Crystal & Symmetry & Theory & Result \\
\hline
Cr1 Pt7 & Fm-3m & r²SCAN & states at Fermi level with spin-orbit coupling 1.42 per eV per atom; cohesive energy with spin-orbit coupling 5.10 eV/atom \\
Mn3PdPt4 & Cmmm & r²SCAN & states at Fermi level with spin-orbit coupling 0.48 per eV per atom \\